Computed values

According to ωB97X-D3(BJ), gaseous Ta(NEt)F3⁻ (doublet, anion of: (ethylimido)trifluorotantalum) has a zero-point energy of 2.060 eV.
At the ωB97X-D3(BJ) level, gaseous MoH5⁻ (triplet, anion of: molybdenum pentahydride) shows a zero-point energy of 0.735 eV, a smallest harmonic wavenumber of 152 cm⁻¹ and a harmonic wavenumber of the highest-frequency mode of 1883 cm⁻¹.
At the ωB97X-D3(BJ) level, gaseous ReMe3 (name: trimethylrhenium) shows a zero-point energy of 2.835 eV.
At the ωB97X-D3(BJ) level, gaseous SnEtCl3 (name: trichloro(ethyl)tin) shows a zero-point energy of 1.894 eV.
According to ωB97X-D3(BJ), gaseous CrS3⁻ (doublet, anion of: chromium trisulfide) has a zero-point energy of 0.118 eV.
At the ωB97X-D3(BJ) level, gaseous c-C4F7 (name: heptafluorocyclobutyl radical) shows a zero-point energy of 1.171 eV.
At the ωB97X-D3(BJ) level, gaseous AsH2(tBu)⁺ (doublet, cation of: (tert-butyl)arsine) shows a zero-point energy of 3.743 eV.
According to ωB97X-D3(BJ), gaseous In(iPr)2⁻ (singlet, anion of: diisopropylindium) has a zero-point energy of 4.960 eV.
According to ωB97X-D3(BJ), gaseous Ta(OH)⁺ (quartet, cation of: hydroxotantalum) (remark: a ground state's spin is unsure) has a zero-point energy of 0.343 eV.
According to ωB97X-D3(BJ), gaseous LaCl2(NMe2)⁺ (doublet, cation of: dichloro(dimethylamido)lanthanum) has a zero-point energy of 2.231 eV.
According to ωB97X-D3(BJ), gaseous In(tBu)2⁻ (singlet, anion of: bis(tert-butyl)indium) has a zero-point energy of 6.487 eV.
According to ωB97X-D3(BJ), gaseous Hthd (name: 2,2,6,6-tetramethyl-3,5-heptanedione (enol)) has a zero-point energy of 8.022 eV.
At the ωB97X-D3(BJ) level, gaseous TiF2(NH2)⁻ (singlet, anion of: amidodifluorotitanium) (remark: a ground state's spin is unsure) shows a zero-point energy of 0.722 eV, a smallest harmonic wavenumber of 112 cm⁻¹ and a harmonic wavenumber of the highest-frequency mode of 3626 cm⁻¹.
At the ωB97X-D3(BJ) level, gaseous Rh(SiH3)(CO)3⁻ (doublet, anion of: tricarbonyl(silyl)rhodium) shows a zero-point energy of 1.310 eV.
At the ωB97X-D3(BJ) level, gaseous HfF4(NHMe2)⁺ (doublet, in loosely held pieces, cation of: (dimethylamine)tetrafluorohafnium) shows a zero-point energy of 2.707 eV.
At the ωB97X-D3(BJ) level, gaseous SbCl3(NH3)⁺ (doublet, cation of: amminetrichloroantimony) shows a zero-point energy of 1.181 eV, a smallest harmonic wavenumber of 48 cm⁻¹ and a harmonic wavenumber of the highest-frequency mode of 3548 cm⁻¹.